{"formula": "Gd₂AuAs₂", "sg": "P6₃/mmc, no. 194", "xc": "DFT-r2SCAN", "density [g cm⁻³]": 9.43, "decomposition energy (negative if stable) [meV atom⁻¹]": 126, "E_coh per atom [eV/atom]": 4.71, "electronic DOS g(E_F) [per eV per atom]": 0.44}
{"formula": "Ta5W2Re2Sn", "sg": "R-3m", "xc": "DFT-r2SCAN", "density [g cm⁻³]": 17.22, "E_coh per atom [eV/atom]": 7.57, "electronic DOS g(E_F) [per eV per atom]": 0.31}
{"formula": "Rb₂AsTe₃", "sg": "P1̄, no. 2", "xc": "r2SCAN+rVV10", "density [g cm⁻³]": 4.48, "decomposition energy (negative if stable) [meV atom⁻¹]": 65, "E_coh per atom [eV/atom]": 2.70}
{"formula": "Co(OH)₂", "sg": "Fdd2, no. 43", "measured": "Co(OH)2 (β, C6 type, P-3m1): density = 3.81 g/cm³", "xc": "DFT-r2SCAN", "density [g cm⁻³]": 3.27, "decomposition energy (negative if stable) [meV atom⁻¹]": 68, "E_coh per atom [eV/atom]": 4.05}
{"formula": "HgZrAs2O6", "sg": "R-3", "xc": "DFT-r2SCAN", "density [g cm⁻³]": 4.07, "decomposition energy (negative if stable) [meV atom⁻¹]": 127, "E_coh per atom [eV/atom]": 4.68}
{"formula": "Hf₂SnS₅", "sg": "P3m1, no. 156", "xc": "DFT-PBE", "density [g cm⁻³]": 4.75, "decomposition energy (negative if stable) [meV atom⁻¹]": 36, "E_coh per atom [eV/atom]": 5.18}
{"formula": "Cs2CoO3", "sg": "Cmcm", "xc": "r2SCAN+U", "density [g cm⁻³]": 5.43}
{"formula": "P", "sg": "R3̄m, no. 166", "measured": "P (P4 molecular solid): density = 1.82 g/cm³ (298 K)", "xc": "optB86b-vdW", "density [g cm⁻³]": 3.03, "electronic DOS g(E_F) [per eV per atom]": 0.408}
{"formula": "LuOsB₄", "sg": "Cmmm, no. 65", "case": "spin-unpolarized", "xc": "DFT-r2SCAN", "density [g cm⁻³]": 11.43, "E_coh per atom [eV/atom]": 6.83, "electronic DOS g(E_F) [per eV per atom]": 0.16}
{"formula": "serpentine Co₃Si₂O₅(OH)₄", "sg": "P31m, no. 157", "xc": "r2SCAN+U+rVV10", "density [g cm⁻³]": 3.55, "decomposition energy (negative if stable) [meV atom⁻¹]": -7}
{"formula": "CaBrCl", "sg": "Pnma", "xc": "r2SCAN+rVV10", "density [g cm⁻³]": 3.57, "decomposition energy (negative if stable) [meV atom⁻¹]": 18, "E_coh per atom [eV/atom]": 4.20}
{"formula": "BiBr₃", "sg": "Cmc2₁, no. 36", "measured": "BiBr3 (P21/c): density = 5.6 g/cm³ (printed as specific gravity)", "xc": "r2SCAN+D4", "density [g cm⁻³]": 5.73, "decomposition energy (negative if stable) [meV atom⁻¹]": 19}
{"formula": "RbCrF4", "sg": "P4/mbm", "xc": "r2SCAN+U+rVV10", "density [g cm⁻³]": 4.05, "decomposition energy (negative if stable) [meV atom⁻¹]": 0}
{"formula": "KMn₄AsTe₃", "sg": "Cmcm, no. 63", "xc": "r2SCAN+rVV10", "density [g cm⁻³]": 4.38, "decomposition energy (negative if stable) [meV atom⁻¹]": 36, "E_coh per atom [eV/atom]": 3.46}
{"formula": "CsNb2O4F3", "sg": "Fmm2", "xc": "r2SCAN+rVV10", "density [g cm⁻³]": 5.25, "decomposition energy (negative if stable) [meV atom⁻¹]": 184, "E_coh per atom [eV/atom]": 5.80}
{"formula": "NiMn₆Cl₁₄", "sg": "P3̄, no. 147", "xc": "r2SCAN+U+rVV10", "density [g cm⁻³]": 3.22, "decomposition energy (negative if stable) [meV atom⁻¹]": 24}